Calculated properties

NbLu2LiO6 [R3, #146] | PBEsol | ε(0): 17
CdB2PbO6 [R-3, #148], +1.2% biaxial strain in the (10-10) plane | PBEsol | ε(0): 12
Lu2O3 [Pnma, #62] | PBEsol | ε(0): 24 [experiment: Lu2O3 (Ia-3): static permittivity 12.9 (polycrystal, 298 K)]
LaIrH6 [R-3m], +2.4% biaxial strain in the (11-20) plane | r2SCAN+D3(BJ) | ε(0): 29
AgAlO2 [P63/mmc], +1.5% biaxial strain in the (11-20) plane, other dimensions held | GAM | ε(0): 12
Al2Cd2ZnS6 [P1, #1], on the lattice of ZnCd2Al2Se6 | r2SCAN | ε(0): 10
BiSrO3 [R3, #146] | N12 | ε(0): 18
Sn3Ca2O8 [C2/m, #12], -2% uniaxial strain along [010] | PBEsol | ε(0): 10
TiAl2CaO6 [R3, #146] | PBEsol | ε(0): 16
Zn2SeSF2 [P1, #1] | PBEsol | ε(0): 6
Ca3Sr3GeO8 [C2/m, #12], -1.5% biaxial strain in the (001) plane | PBEsol | ε(0): 18
ordered LiMg0.5Zn0.5N [R3m, #160], +4.5% shear strain between [11-20] and [1-100] | r2SCAN | ε(0): 12